First-principles data

Task: estimate the r2SCAN+rVV10 result for a single H2S molecule on a suspended graphene membrane with a nanopore left by one missing six-membered ring and 6 nitrogen atoms replacing the rim carbons (dissociated and chemisorbed) (remark: one such state, which may not be the lowest).
Answer: largest displacement of an atom of the sheet 0.42 Å and net spin moment 0.00 μB